DFT results

Cs3NaS2 (space group P-4m2)
functional: PET-OMat-S (machine-learned potential)
volume per atom: 42 Å³/atom